First-principles data

r2SCAN+D3(BJ) predicts that orthorhombic C₂N₂Te₂Se (Pnma, no. 62) (at a pressure of 1 GPa) has a harmonic mean of the directional hole effective masses of 0.655 m₀.
DFT-PBEsol predicts that monoclinic Mg₅S₂SeTe₂ (C2/m, no. 12) has a harmonic mean of the directional hole effective masses of 0.408 m₀.
PBEsol+SOC gives monoclinic YCO (C2/m, no. 12) a harmonic mean of the directional hole effective masses of 2.300 m₀.
DFT (r2SCAN) predicts that orthorhombic ScHfNO₂ (Imma, no. 74) (at a pressure of 2.5 GPa) has a harmonic mean of the directional hole effective masses of 0.395 m₀.